When an O atom (bonded to 2 Ga and 1 Zn; 2.78 Å from the defect) at interstitial H (charge -1; as H on metal; nearest metals Ga at 1.6 Å, Zn at 2.1 Å, Ga at 2.9 Å, Zn at 3.0 Å and Zn at 3.3 Å) in amorphous Ga-Zn-O with Ga:Zn = 1:1 is calculated with LAK on r2SCAN geometries (remark: such values missed their lab check; a learned potential made the glass; usually not the lowest form at this charge), the oxygen-17 quadrupolar coupling C_Q is 5.62 MHz. We ran rev-vdW-DF2 on an ordered monolayer of the thiol C4H10S (R-SH → RS* + H*, R = butyl, H* on a surface anion) on bare tetragonal SrTiO3(001), TiO2-ended (4.95 molecules per nm², 3 per cell) (remark: this kind of calculation missed its lab check; such changes were mostly too negative; protons moved, so the layer isn't quite the equation's product) and found that its Φ$_{coated}$ − Φ$_{uncoated}$ (step in E$_{vac}$ at zero band bending) is -0.27 eV. We ran PBEsol with a finer k-mesh on r2SCAN+rVV10 geometries on a shorted capacitor of wurtzite Al$_{0.67}$Sc$_{0.33}$N (0001) on Mo(110) and under W(110) (8 cation planes thick, ordered alloy with zigzag chains of the rarer cation, bcc Mo and bcc W strained to fit the film, abrupt single-domain model, at the bottom electrode) (remark: the same calculation in r2SCAN+rVV10 missed its lab check; includes any change in the interface's bonding) and found that its electron barrier with polarization pointing away from the electrode minus that with it pointing toward the electrode is -0.30 eV. When an O atom (of a hydroxyl; neighbours In at 2.16 Å (which has 6 O), In at 2.28 Å (5 O), In at 2.40 Å (6 O); H at 1.028 Å; 1.03 Å from the defect) at interstitial H (charge -1; as a hydroxyl; nearest metals In at 2.3 Å, In at 2.7 Å, In at 2.7 Å, In at 2.8 Å and In at 3.1 Å) in In$_2$O$_3$ in the amorphous phase is calculated with DFT-r2SCAN (remark: such values missed their lab check; a learned potential made the glass; it may ionize in a larger cell; metals trap two of the electrons, and in HSE06 such forms are almost never as stable as charge +1; includes a lasting rearrangement of the glass; the sign means little, as η is near 1), the oxygen-17 quadrupolar coupling C_Q is 2.62 MHz and the asymmetry parameter of the nuclear quadrupole interaction is 0.90. We ran harmonic transition-state theory on rev-vdW-DF2 on the AlH$_2$ + NiCl$_2$ → AlH$_2$Cl + NiCl reaction with all species adsorbed on Al-terminated NiAl(100) (remark: this method missed its lab check on barriers) and found that its log10 of the forward rate constant in site⁻¹ s⁻¹ at 200 °C and unit coverages is 8.0, its log10 of the forward rate constant in site⁻¹ s⁻¹ at 300 °C and unit coverages is 8.7 and its log10 of the forward rate constant in site⁻¹ s⁻¹ at 400 °C and unit coverages is 9.2. We ran r2SCAN on HSE06 geometries on Zn on Ga's site next to a vacancy of P in zinc-blende GaP in F-43m (charge +1, spin 1/2, about C3v symmetry, nucleus: P with 4 Ga at 2.32 to 2.39 Å, 2.32 Å from the atom with the most spin, mean of 3 alike) (remark: this charge is never the stable one; the isotropic part lacks core polarization) and found that its ³¹P Fermi contact hyperfine constant is 15.0 MHz and its b(³¹P) (A∥ = a + 2b) is 8.21 MHz. When Pt on Cd's site in wurtzite CdSe in P63mc is calculated with DD-RSH-CAM, the highest stable charge q is 1 e and the lowest stable net charge is -1 e. We ran rev-vdW-DF2 on the elementary step SiH$_2$I$_2$(ads) → SiHI$_2$(ads) + H(ads) on CsCl-structured RuSi(110) terminated by both Ru and Si, at a trimethylenemethane precoverage of 2.1 nm⁻² (0.97 nm² cell, tmm: trimethylenemethane) (remark: not checked against measurements; the surface itself rearranges; the layer rearranges into a higher form than its reference, and a lower one may exist; it may split as it lands) and found that its energy of reaction with all species adsorbed separately is -1.01 eV. When the band of the bend of OH bonded to Si (the higher in wavenumber of 2 such; one mode per cell) at the reacting site after the step O-HfCl3* + glycol → O-HfCl2(OCH2CH2OH)* + HCl (earlier: HfCl4 binds at O-H and loses Cl as HCl) on SiO$_2$(101) (α-cristobalite, 4.9 single silanols/nm²) (lateral cell size 1.6 nm²) is calculated with r2SCAN+rVV10 (remark: such values missed their lab check in r2SCAN+rVV10; the product may have lower forms), the harmonic frequency is 1086 cm⁻¹ and the harmonic frequency ω of the deuterated analog (D for H) is 819 cm⁻¹. We ran PBEsol on r2SCAN geometries on K diffusion via vacancies in AlOs in Pm$\bar{3}$m (replacing aluminum, with an aluminum-site vacancy as its partner) (remark: the same calculation in r2SCAN missed its lab check) and found that its activation energy of diffusion at a fixed vacancy concentration is 2.27 eV. When C migration by the interstitial mechanism in TiSi2 in Cmcm (at the highest saddle for diffusion along [001], C next to 3 Si and 1 Ti) is calculated with DFT-r2SCAN, the minimum C-Si distance is 1.78 Å, the minimum C-Ti distance is 1.91 Å, the separation of the carbon atom from the closest ideal C-neighboring silicon lattice site is 1.29 Å and the C jump distance is 1.09 Å. We ran r2SCAN on HSE06 geometries on a W-on-Si substitution in 3C-SiC (3C polytype, charge 0, spin 1, about Td symmetry, nucleus: C with 4 Si at 1.88 to 1.89 Å, 4.78 Å from the atom with the most spin, mean of 12 alike) and found that its Voronoi atomic spin population ρ is 0.005 electrons. We ran LAK on r2SCAN geometries on a Ga atom (bonded to 5 O; 2.97 Å from the defect) at interstitial H (charge -1; as H on metal; nearest metals Ga at 1.7 Å, Zn at 1.8 Å, Ga at 2.8 Å, Ga at 3.0 Å and Ga at 3.1 Å) in amorphous 1:4:1 indium-gallium-zinc oxide (remark: such values missed their lab check; a learned potential made the glass; usually not the lowest form at this charge) and found that its gallium-71 quadrupolar coupling C_Q is 15.2 MHz. We ran a mean-field microkinetic model on RPBE//rev-vdW-DF2 (worse than guessing on published processes) on thermal ALD of Ir on Ir(111) from Ir(Me-amd)(CO)2, then O3, then H2 (doses: 10 Pa for 2 s then 100 Pa for 10 s then 100 Pa for 10 s, with 5 s purges, Me-amd: N,N'-dimethylacetamidinate) (remark: this model missed its lab check; the model has no sink for the precursor's carbon, so any that stays limits growth; etching; that may be false, as this functional puts deposition too far uphill; etching may be this functional's error) and found that its net growth per cycle (GPC) of Ir at 100 °C is -1.1 atoms/nm². We ran RPBE on a Nb vacancy defect complexed with the B interstitial in NbSi$_2$ in P6$_2$22 (in a hole beside the vacant site) (remark: not checked against measurements) and found that its formation energy relative to that of off-center B on Nb's site is -0.97 eV, its E$_f$ − E$_f$,min for B sites, Nb-rich limit bounded by zero native defect formation energy is 4.40 eV, its E$_f$ − E$_f$,min for B sites, Si-rich limit bounded by zero native defect formation energy is 0.00 eV and its formation energy relative to the most stable B site, at the midpoint of the chemical potential range is 1.73 eV. When sulfur-doped GaP (F-43m) with a dopant concentration of 3.9×10²⁰ atoms/cm³ (1.56% of the phosphorus replaced) (periodic charge-neutral doping, pristine r2SCAN lattice constants) is calculated with DFT-r2SCAN (remark: not checked against measurements), the spin-orbit-induced change in the band-filling energy E$_F$ − E$_c$ of the undoped host at equivalent rigid-band electron doping is 0.000 eV.